- germanium monoxide (GeO) [Pnma]: vdW-DF3-opt2 crystallographic density D_x 4.60 g/cc, energy above the convex hull of competing phases 85 meV atom⁻¹
- DyThAsS2 [Pnma]: r2SCAN crystallographic density D_x 7.48 g/cc, energy above the convex hull of competing phases 84 meV atom⁻¹
- jadeite (NaAlSi2O6) [C2/c]: r2SCAN crystallographic density D_x 3.34 g/cc, energy above the convex hull of competing phases -6 meV atom⁻¹, cohesive energy of the solid 6.11 eV atom⁻¹; vs experiment: density 3.33 g/cm³ (jadeite, polycrystal, natural jade)
- SrAl2GeO6 [P-1]: PBEsol crystallographic density D_x 4.47 g/cc